Calculated properties

gaseous Cu(dmap)2⁺, singlet, cation of: bis(1-dimethylamino-2-propoxo)copper | ωB97X-D3(BJ) | Cu Hirshfeld charge: 0.68 e | Hirshfeld charge on each 1-dimethylamino-2-propoxo ligand: 0.16 e
gaseous CuO2⁺, quintet, rearranged, cation of: copper dioxide | ωB97X-D3(BJ) | Cu Hirshfeld charge: 0.86 e | lowest net atomic charge on O from Hirshfeld population analysis: -0.03 e | most positive stockholder (Hirshfeld) charge of any O atom: 0.17 e | Cu Hirshfeld spin population: 1.96 | lowest spin population on an individual oxygen atom from Hirshfeld analysis: 0.92 | maximum Hirshfeld net spin (α − β) at any one oxygen centre: 1.13
gaseous CuCl(C2H4), name: chloro(ethylene)copper | ωB97X-D3(BJ) | Cu Hirshfeld charge: 0.39 e | Cl Hirshfeld charge: -0.45 e | sum of Hirshfeld atomic charges over the ethylene ligand: 0.07 e
gaseous CuCl(NMe3), name: chloro(trimethylamine)copper | ωB97X-D3(BJ) | Cu Hirshfeld charge: 0.24 e | Cl Hirshfeld charge: -0.48 e | Hirshfeld charge on the trimethylamine ligand: 0.24 e
gaseous Cu(NH2)2⁺, singlet, rearranged, cation of: diamidocopper | ωB97X-D3(BJ) | Cu Hirshfeld charge: 0.67 e
gaseous Cu(acac)(PH3), name: (acetylacetonato)(phosphine)copper | ωB97X-D3(BJ) | Cu Hirshfeld charge: 0.33 e | stockholder (Hirshfeld) charge of the coordinated acetylacetonate: -0.46 e | Hirshfeld charge of the phosphine ligand: 0.13 e
gaseous Cu(OMe)2, name: dimethoxocopper | ωB97X-D3(BJ) | Cu Hirshfeld charge: 0.59 e | partial charge on each coordinated methoxy group in the Hirshfeld scheme: -0.29 e | Cu Hirshfeld spin population: 0.48 | Hirshfeld spin population per methoxide ligand: 0.26
gaseous Cu(OAc)2, name: bis(acetato)copper | ωB97X-D3(BJ) | Cu Hirshfeld charge: 0.68 e | Hirshfeld charge on each acetato ligand: -0.34 e | Cu Hirshfeld spin population: 0.67 | Hirshfeld spin population on each acetato ligand: 0.16
gaseous CuF(OH), name: fluoro(hydroxo)copper | ωB97X-D3(BJ) | Cu Hirshfeld charge: 0.65 e | F Hirshfeld charge: -0.42 e | hydroxo ligand Hirshfeld charge q(OH): -0.23 e | Cu Hirshfeld spin population: 0.61 | F Hirshfeld spin population: 0.09 | Hirshfeld spin population on the hydroxo ligand: 0.30
gaseous CuCp(PF3)⁻, doublet, anion of: (cyclopentadienyl)(trifluorophosphine)copper | ωB97X-D3(BJ) | Cu Hirshfeld charge: 0.31 e | Hirshfeld charge of the cyclopentadienyl ligand: -0.62 e | q_Hirshfeld(PF3): -0.69 e | Cu Hirshfeld spin population: 0.08 | Hirshfeld spin population ρ_s(Cp): 0.01 | Hirshfeld spin population on the trifluorophosphine ligand: 0.90
gaseous CuCl(CO)⁻, doublet, anion of: carbonylchlorocopper | ωB97X-D3(BJ) | Cu Hirshfeld charge: 0.11 e | Cl Hirshfeld charge: -0.56 e | Hirshfeld charge on the CO ligand: -0.56 e | Cu Hirshfeld spin population: 0.22 | Cl Hirshfeld spin population: 0.02 | integrated spin density on the CO ligand (Hirshfeld partitioning): 0.76
gaseous CuCl(C2H4)⁻, doublet, anion of: chloro(ethylene)copper | ωB97X-D3(BJ) | Cu Hirshfeld charge: 0.15 e | Cl Hirshfeld charge: -0.57 e | sum of Hirshfeld atomic charges over the ethylene ligand: -0.58 e | Cu Hirshfeld spin population: 0.16 | Cl Hirshfeld spin population: 0.01 | Hirshfeld spin population on the ethylene ligand: 0.83